Within PBEsol, Ti(Al)^× in TiCu2Al [No. 10] (36-atom cell, chemical potentials of the pure elements) is found to have a formation energy of 0.2 eV.
V(Al)^× in ordered Nb3Al0.5Ga0.5 [No. 200] (32-atom cell, chemical potentials of the pure elements) was studied in PBEsol, where its formation energy equals 4.0 eV.
Ti(Zn)^× in Zr4TiZn [No. 65] (36-atom cell, chemical potentials of the pure elements) was studied in r²SCAN, where its formation energy equals 0.6 eV.
Within BEEF-vdW, V(S)^× (site 2 of 3) in Zr2TiS6 [No. 164] (36-atom cell, chemical potentials of the pure elements) (remark: doubtful: it includes the strain energy of another functional's geometry) is found to have a formation energy of 3.4 eV.
K(Cs)^× in CsKO [No. 12] (36-atom cell, chemical potentials of the pure elements) was studied in MACE-MPA-0 (machine-learned potential), where its formation energy equals 0.0 eV.
V(Ge)^× (site 1 of 2) in La8Ge5Bi [No. 82] (28-atom cell, chemical potentials of the pure elements) was studied in PBEsol, where its formation energy equals 2.7 eV.
A neutral N interstitial in Zn2Ga [I4/mmm] (27-atom cell, Ga-rich) was studied in LDA (remark: doubtful: it includes the strain energy of another functional's geometry), where its formation energy equals 1.2 eV.
Sr(Ca)^× (next to 4 Au, 8 Ca and 1 Sr) in SrCa2Au [No. 99] (32-atom cell, chemical potentials of the pure elements) was studied in PET-OMat-S (machine-learned potential), where its formation energy equals 0.1 eV.
Within HSE06, Au(Cu)^× (site 1 of 5) in AuCu5Sn3Bi3 [No. 156] (36-atom cell, chemical potentials of the pure elements) (remark: doubtful: it includes the strain energy of another functional's geometry) is found to have a formation energy of -0.2 eV.
N(i)^× in Ca4Mg [No. 9] (calcium-rich, 30 atoms/cell) was studied in r²SCAN+D3(BJ) (remark: doubtful: it includes the strain energy of another functional's geometry), where its formation energy equals -2.3 eV.
V(Ba)^× (site 1 of 2) in Ba3AlSn2O9 [No. 164] (30-atom cell, chemical potentials of the pure elements) was studied in r²SCAN+SOC (remark: doubtful: it includes the strain energy of another functional's geometry), where its formation energy equals 10.3 eV.
V(Hf)^× (site 1 of 2) in Hf3GeO8 [No. 10] (24-atom cell, chemical potentials of the pure elements) was studied in r²SCAN, where its formation energy equals 17.4 eV.